{"compound": "B2 CuBe", "method": "r²SCAN+rVV10", "plasma energy along the a direction [eV]": 9.75, "plasma frequency for light polarized along b [eV]": 9.75, "plasma frequency ω_p along c [eV]": 9.75, "plasma frequency maximized over polarization directions [eV]": 9.75}
{"compound": "monoclinic Te3Se", "space_group": "C2/m", "method": "r²SCAN+rVV10", "plasma energy along the a direction [eV]": 7.09, "plasma frequency for light polarized along b [eV]": 10.10, "plasma frequency ω_p along c [eV]": 8.18, "plasma frequency maximized over polarization directions [eV]": 10.22}
{"compound": "monoclinic TiWO4", "space_group": "C2/m", "method": "r²SCAN+rVV10", "plasma energy along the a direction [eV]": 1.76, "plasma frequency for light polarized along b [eV]": 1.57, "plasma frequency ω_p along c [eV]": 1.86, "plasma frequency maximized over polarization directions [eV]": 2.12}
{"compound": "tetragonal LiZnGe2N4", "space_group": "I-4", "method": "r²SCAN+rVV10", "plasma energy along the a direction [eV]": 1.59, "plasma frequency for light polarized along b [eV]": 1.59, "plasma frequency ω_p along c [eV]": 1.59, "plasma frequency maximized over polarization directions [eV]": 1.59}
{"compound": "cubic Y3Se4", "space_group": "Pm-3m", "method": "r²SCAN+rVV10", "plasma energy along the a direction [eV]": 3.73, "plasma frequency for light polarized along b [eV]": 3.73, "plasma frequency ω_p along c [eV]": 3.73, "plasma frequency maximized over polarization directions [eV]": 3.73}
{"compound": "trigonal Bi2Te", "space_group": "P-3m1", "method": "r²SCAN+rVV10", "plasma energy along the a direction [eV]": 1.08, "plasma frequency for light polarized along b [eV]": 1.08, "plasma frequency ω_p along c [eV]": 0.52, "plasma frequency maximized over polarization directions [eV]": 1.08}
{"compound": "monoclinic Sc3Se2S2", "space_group": "C2/m", "method": "r²SCAN+rVV10", "plasma energy along the a direction [eV]": 2.97, "plasma frequency for light polarized along b [eV]": 3.38, "plasma frequency ω_p along c [eV]": 3.04, "plasma frequency maximized over polarization directions [eV]": 3.38}
{"compound": "monoclinic Y3Te2Se2", "space_group": "C2/m", "method": "r²SCAN+rVV10", "plasma energy along the a direction [eV]": 2.66, "plasma frequency for light polarized along b [eV]": 3.71, "plasma frequency ω_p along c [eV]": 2.80, "plasma frequency maximized over polarization directions [eV]": 3.71}
{"compound": "rhombohedral NaBa2SrTi2Ta2O12", "space_group": "R-3m", "method": "DFT (r2SCAN)", "plasma energy along the a direction [eV]": 2.12, "plasma frequency for light polarized along b [eV]": 2.12, "plasma frequency ω_p along c [eV]": 0.38}
{"compound": "tetragonal TlIn3F6", "space_group": "P4/mmm", "method": "r²SCAN+rVV10", "plasma energy along the a direction [eV]": 2.63, "plasma frequency for light polarized along b [eV]": 2.63, "plasma frequency ω_p along c [eV]": 1.18, "plasma frequency maximized over polarization directions [eV]": 2.63}